Q: What does hybrid DFT (HSE06) give for the (100) surface of RbLi2F3 in Immm (9.6 Å film)?
A: The mean distance to the nearest neighbour is 2.034 Å, the distance between the film's outermost nuclei is 7.899 Å and the shortest distance between two atoms is 1.799 Å.

Q: What does DFT (r2SCAN) give for the TiIrCoAl(110) surface in P4mm, tetragonal (film thickness 4.3 Å)?
A: The density of states within about 0.2 eV of the Fermi level is 0.719 states/eV per atom.

Q: What does HISS give for ordered SnTe0.5Se0.5 in P4/mmm, tetragonal (remark: doubtful: the cell and its end members may not have kept one structure)?
A: The energy of mixing from SnTe and SnSe in the Fm-3m structure is 35.69 meV/atom.

Q: What does hybrid DFT (HSE06) give for the layered perovskite distrontium ruthenate(100) surface in I4/mmm, tetragonal (film thickness 9.6 Å) (remark: doubtful: it includes the strain energy of another functional's geometry)?
A: The surface energy is 1.1 J/m2.

Q: What does r²SCAN+SOC give for the (010) surface of Hf3Ti2C2N3 in Imm2 (6.7 Å film)?
A: The density of states within about 0.2 eV of the Fermi level is 0.277 states/eV per atom.

Q: What does r²SCAN+D3(BJ) give for Ga substituting for Sb in tetradymite-type Sb2SeTe2 in R-3m (1 in 14)?
A: The lattice constant a is 4.177 Å, the lattice constant c is 30.46 Å, the mean distance from the doped site to its 6 nearest neighbours is 2.780 Å and the change in volume per atom is -1.317 %.

Task: estimate the rev-vdW-DF2 result for titanium dibromide (TiBr2) in C2/m, monoclinic (remark: doubtful: the gap is so narrow that the bands may be crossed or inverted).
Answer: calculated band gap 0.1 eV

Task: estimate the DFT (r2SCAN) result for a Hf_Cr center in A15 trichromium silicide (substituted fraction x = 1/24).
Answer: substitution energy 1.1 eV

Task: estimate the DFT (PBEsol) result for PbSn2TeSe2 in I4/mmm, tetragonal.
Answer: density 6.979 g/cm³, mean distance to the nearest neighbour 2.974 Å and mean distance from Te to its 6 nearest neighbours 3.104 Å

Q: What does DFT (PBEsol) give for the Ti2Cu3Al(010) surface in Cmmm, orthorhombic (film thickness 12.7 Å)?
A: The surface energy is 2.0 J/m2.

Q: What does DFT (r2SCAN) give for NiIn5 in I4/mcm, tetragonal?
A: The lattice constant a is 7.005 Å and the lattice constant c is 10.84 Å.

Task: estimate the hybrid DFT (HSE06) result for a Zr_Hf center in HfFe4Al in F-43m, cubic (substituted fraction x = 1/4).
Answer: density of states within about 0.4 eV of the Fermi level 0.619 states/eV per atom, spin polarisation near the Fermi level -40.13 %, net spin moment of the cell 37.5 μB and largest spin moment on one atom 2.832 μB

Q: What does r²SCAN0 give for a neutral Ar_i center in thallium aluminum molybdate (TlAlMo2O8) in P-3m1, trigonal (36-atom supercell)?
A: The calculated widest gap near the Fermi level is 6.242 eV and the calculated gap between filled and empty levels is 6.242 eV.

Task: estimate the r²SCAN+rVV10 result for a neutral V_O center in Ge2OF4 in Cc, monoclinic (28-atom supercell).
Answer: mean outward shift of the defect site's first shell of neighbours -0.291 Å and largest shift of a host atom 0.433 Å

Q: What does DFT (PBEsol) give for ordered Cs0.5Rb0.5AuS2 in P4/m, tetragonal?
A: The formation energy is -0.6 eV/atom.

Q: What does r²SCAN+SOC give for the La2Sb(001) surface in P4/nmm, tetragonal (film thickness 9.0 Å)?
A: The density of states within about 0.2 eV of the Fermi level is 1.427 states/eV per atom.

Q: What does DFT (r2SCAN) give for a neutral V_Ga center in a sheet of GaAlSe3 (30-atom supercell)?
A: The net spin moment of the cell is 1 μB and the largest spin moment on one atom is 0.256 μB.

Q: What does optB86b-vdW give for A15 Mo3Sn in Pm-3n?
A: The density of states within about 0.4 eV of the Fermi level is 0.592 states/eV per atom.

Q: What does r²SCAN+rVV10 give for a Sn_In center (site 1 of 4) in ordered InSe0.5S0.5 in P63mc, hexagonal (substituted fraction x = 1/24) (remark: doubtful: the moment doesn't fit the electron count, so bands are partly filled on this k-mesh)?
A: The net spin moment of the cell is 0.875 μB and the largest spin moment on one atom is 0.134 μB.

Q: What does rVV10 give for the Ni2TlSe2(101) surface in I4/mmm, tetragonal (film thickness 3.7 Å)?
A: The density of states within about 0.2 eV of the Fermi level is 0.855 states/eV per atom.

Q: What does PET-MAD-S 1.6 (machine-learned potential) give for K2MgH3F in Immm, orthorhombic?
A: The lowest optical phonon at the zone centre (negative if imaginary) is 118.3 cm⁻¹.

Task: estimate the DFT (PBEsol) result for a neutral V_Si center (site 3 of 7) in TaTi7Si7Ge in Pm, monoclinic (32-atom supercell).
Answer: density of states within about 0.4 eV of the Fermi level 0.661 states/eV per atom

Q: What does MACE-MPA-0 (machine-learned potential) give for the Li4IrO4(110) surface in I4/m, tetragonal (film thickness 10.1 Å) (remark: not the ground state)?
A: The surface energy is 0.6 J/m2.

Task: estimate the MACE-MPA-0 (machine-learned potential) result for Pd7Au3 in C2/m, monoclinic.
Answer: shear modulus (Hill average) 44.32 GPa, Young's modulus (Hill average) 120.6 GPa, Poisson's ratio (Hill average) 0.360, longitudinal speed of sound in a polycrystal 3.854 km/s, transverse speed of sound in a polycrystal 1.801 km/s and elastic Debye temperature 238.4 K